With VASP (PBEsol with hybrid band edges), we obtain for sodium-doped Cu2O with a dopant concentration of 10^18.3 cm⁻³, annealed at 775 °C after growth at 1000 °C, an anion share of 1 and a hydrogen partial pressure of 10^−2 bar (remark: hydrogen from H2 or its compound with the anion, whichever gives it the lower chemical potential) a log10 of the compensating charge concentration in cm⁻³ of 19.6.
Calculations on 600 °C-grown Si_(1−x)Ge_x:Al (x = 45%, Al concentration 10^19.5 cm⁻³) with our DFT code (r²SCAN) (remark: an upper limit) yield a log10 of the compensating charge concentration in cm⁻³ of 12.
Calculations on Be-doped GaAs (10^18.3 cm⁻³) grown at 600 °C with an anion share of 0.5 with our DFT code (r²SCAN) (remark: an upper limit) yield a log10 of the compensating charge concentration in cm⁻³ of 12.
Calculations on Na-doped SnSe (10^18 cm⁻³) grown at 340 °C with an anion share of 1 with VASP (PBEsol with hybrid band edges) (remark: an upper limit) yield a log10 of the compensating charge concentration in cm⁻³ of 12.
Calculations on GaSb, doped with 10^18.4 cm⁻³ Be, grown at 450 °C with anion share 0.55 with HSE (33% exact exchange) defect energies in mass action (remark: an upper limit) yield a log10 of the compensating charge concentration in cm⁻³ of 12.
Calculations on K-doped SnO (10^17 cm⁻³) grown at 400 °C with an anion share of 1 with VASP (PBEsol with hybrid band edges) (remark: an upper limit) yield a log10 of the compensating charge concentration in cm⁻³ of 12.
With VASP (PBEsol), we obtain for Sb-doped MoTe2 (10^15.8 cm⁻³) grown at 800 °C with an anion share of 0 (remark: an upper limit) a log10 of the compensating charge concentration in cm⁻³ of 12.
With HSE (25% exact exchange in Si, 33% in Ge) defect energies with mass action, we obtain for Si, doped with 10^18.7 cm⁻³ Ga, grown at 750 °C with 10^−1 bar of hydrogen, annealed at 300 °C (remark: an upper limit) a log10 of the compensating charge concentration in cm⁻³ of 12.
Calculations on aluminum-doped 4H-SiC with a doping concentration of 10^17.55 cm⁻³, grown at 1500 °C and anion share 1 with our DFT code (r²SCAN) (remark: an upper limit) yield a log10 of the compensating charge concentration in cm⁻³ of 12.
With our DFT code (r²SCAN), we obtain for zinc-doped GaP with a dopant concentration of 10^17.6 cm⁻³, annealed at 500 °C after growth at 900 °C, an anion share of 0.3 and a hydrogen partial pressure of 10^−2 bar (remark: an upper limit) a log10 of the compensating charge concentration in cm⁻³ of 12.
With VASP (PBEsol with hybrid band edges), we obtain for SnS, doped with 10^18.6 cm⁻³ Na, grown at 350 °C with anion share 1 (remark: an upper limit) a log10 of the compensating charge concentration in cm⁻³ of 12.
Calculations on GaP, doped with 10^15.4 cm⁻³ Be, grown at 700 °C with anion share 0.2 and 10^−2 bar of hydrogen, annealed at 500 °C with VASP (PBEsol with hybrid band edges) (remark: an upper limit) yield a log10 of the compensating charge concentration in cm⁻³ of 12.
With VASP (PBEsol with hybrid band edges), we obtain for WSe2, doped with 10^20.55 cm⁻³ Nb, grown at 900 °C with anion share 0.5 (remark: an upper limit) a log10 of the compensating charge concentration in cm⁻³ of 12.
Calculations on arsenic-doped ZnTe with a dopant concentration of 10^20.2 cm⁻³, annealed at 250 °C after growth at 250 °C, an anion share of 0.23 and a hydrogen partial pressure of 10^−1 bar with VASP (PBEsol) (remark: an upper limit) yield a log10 of the compensating charge concentration in cm⁻³ of 12.
Calculations on GaP–GaAs alloy (25% GaAs) doped with Be to 10^17.25 cm⁻³, grown at 600 °C, anion share 0.4 and a hydrogen partial pressure of 10^−1 bar, with a post-growth anneal at 475 °C with HSE (33% exact exchange) defect energies in mass action (remark: an upper limit) yield a log10 of the compensating charge concentration in cm⁻³ of 12.
With HSE06 defect energies with mass action, we obtain for Nb-doped MoSe2 (10^20.67 cm⁻³) grown at 1100 °C with an anion share of 0.7 (remark: an upper limit) a log10 of the compensating charge concentration in cm⁻³ of 12.
Calculations on cubic BN, doped with 10^19.5 cm⁻³ Be, grown at 1100 °C with anion share 1 with our DFT code (r²SCAN) (remark: an upper limit) yield a log10 of the compensating charge concentration in cm⁻³ of 12.
Calculations on Al-doped GeO2 (10^18 cm⁻³) grown at 1100 °C with an anion share of 1 with our DFT code (r²SCAN) (remark: an upper limit) yield a log10 of the compensating charge concentration in cm⁻³ of 12.
Calculations on zinc-doped GaAs with a dopant concentration of 10^17 cm⁻³, annealed at 475 °C after growth at 475 °C, an anion share of 0.33 and a hydrogen partial pressure of 10^−1 bar with VASP (PBEsol with hybrid band edges) (remark: an upper limit) yield a log10 of the compensating charge concentration in cm⁻³ of 12.
Calculations on CuI–CuBr alloy (20% CuBr) doped with Li to 10^16.5 cm⁻³ and grown at 240 °C at anion share 0.81 with HSE (33% exact exchange) defect energies in mass action (remark: an upper limit) yield a log10 of the compensating charge concentration in cm⁻³ of 12.
Calculations on Nb-doped MoS2 (10^20.32 cm⁻³) grown at 1100 °C with an anion share of 0.85 with VASP (PBEsol) (remark: an upper limit) yield a log10 of the compensating charge concentration in cm⁻³ of 12.
With HSE (33% exact exchange) defect energies in mass action, we obtain for GaAs–AlAs alloy (32% AlAs) doped with Be to 10^17.4 cm⁻³ and grown at 700 °C at anion share 0.5 (remark: an upper limit) a log10 of the compensating charge concentration in cm⁻³ of 12.
Calculations on Ge with 50% Si, doped with 10^20.22 cm⁻³ Ga, grown at 600 °C with our DFT code (r²SCAN) (remark: an upper limit) yield a log10 of the compensating charge concentration in cm⁻³ of 12.
With VASP (PBEsol with hybrid band edges), we obtain for Ta-doped WS2 (10^20.54 cm⁻³) grown at 1100 °C with an anion share of 0.6 (remark: an upper limit) a log10 of the compensating charge concentration in cm⁻³ of 12.